Computed values

Compound & Symmetry & Case & Theory & Remark & Result \\
\hline
H_i near the SiO2/Si-strained Si0.75Ge0.25(110) interface & - & 9.4 Å into the Si0.75Ge0.25 from interface 2, bonded to 1 Ge + 1 Si at charge +1, bonded to 1 Si at charge -1, Fermi level at the VBM of Si0.75Ge0.25, against H2 molecules & HISS & one site in one model; includes a wider rearrangement of the stack; not checked against measurements & formation energy of the +1 charge state 0.97 eV; formation energy of the 0 charge state 1.91 eV \\
solid Zr(C5H9N2)4 (C5H9N2 has SMILES CC(=N)C=C(C)[NH-]) & - & molecular solid, P21/c, 8 f.u. per primitive cell & r2SCAN-D4//rev-vdW-DF2 & the same calculation in rev-vdW-DF2 missed its lab check on differences between like compounds & energy of sublimation in the static-lattice approximation 155.1 kJ mol⁻¹; enthalpy of sublimation at 298 K, estimated as the static sublimation energy minus 2RT 150.1 kJ mol⁻¹; D4 dispersion correction to the static sublimation energy 101.9 kJ mol⁻¹ \\
(100) face of Si0.5Ge0.5 with a dimer reconstruction of 2×1 periodicity and one chemisorbed hydrogen per dimer atom & - & recoil ejection of H from the surface, H recoil perpendicular to and away from the surface, site 0.08 Å below the outermost atom, 1 H–Si surface bond, cell area 1.22 nm², 0 K & r2SCAN molecular dynamics & not checked against measurements & recoil energy threshold 3.61 eV; threshold recoil energy / frozen-atom removal energy 1.03 \\
GaAs & - & gallium-on-arsenic antisite defect next to a substitutional sulfur impurity at the arsenic site (GaAs–SAs), charge +1, Cs symmetry, atom: the defect's S, with 4 Ga as neighbours & HSE06 at r2SCAN's lattice & the ground state's spin is unsure & Einstein frequency along the stiffest axis (all other atoms fixed, 64-site supercell, single k-point) 257 cm⁻¹ \\
reaction of Si(OH)(CH3)(OSiH3)2 with NH2OH in water to give CH4 and Si(OH)(ONH2)(OSiH3)2 & - & 1 mol dm⁻³ in pure water, undissociated forms, no explicit solvent & r2SCAN-D4/SMD//B3LYP-D4 & checked against only a few measurements & Δ_rG(25 °C) -88.2 kJ mol⁻¹ \\
monoclinic HfO2 & P21/c & Os on Hf's site, charge -1, spin 1/2, about C1 symmetry, nucleus: Hf with 7 O at 2.03 to 2.26 Å, 3.33 Å from the atom with the most spin & r2SCAN on HSE06 geometries & hardly checked against measurements for such a metal; the isotropic part lacks core polarization & isotropic component of the ¹⁷⁷Hf hyperfine tensor 13.5 MHz; ¹⁷⁷Hf anisotropic hyperfine parameter b (A∥ = a + 2b) 0.56 MHz \\
ordered Hf0.5Zr0.5O2 & Pc, no. 7 & substitutional fluorine impurity at the oxygen site next to a substitutional strontium impurity at the hafnium site (FO–SrHf), polar orthorhombic phase, Hf and Zr in alternate (001) planes, charge 0, spin 1/2, on the O site with 2 Hf and 1 Zr at a mean 2.11 Å, about C1 symmetry, nucleus: Zr with 7 O at 2.06 to 2.21 Å, 3.18 Å from the atom with the most spin & DD-PBE0 on HSE06 geometries & this charge is never the stable one; the defect's images may have set the spin's place; the isotropic part lacks core polarization & b(⁹¹Zr) (axial hf coupling, A∥ = a + 2b) 0.35 MHz \\
amorphous Si2N2O & - & reaction Si-O + H2S → Si-SH + H-O of one molecule with one Si-O bond, at one 1.64 Å bond picked as typical, with the attacked Si bonded to 1 O and 3 N, and the leaving O to 2 Si at an angle of 114° to the bond, in the product & r2SCAN+rVV10 & a learned potential made the glass; other bonds change too; the attacked bond doesn't fully break & partial charge of the attacked silicon from Bader analysis 3.06 e; leaving O Bader charge -1.58 e; Bader charge on the S atom of the molecule -0.68 e; Bader charge q(H) of the transferred atom 0.68 e \\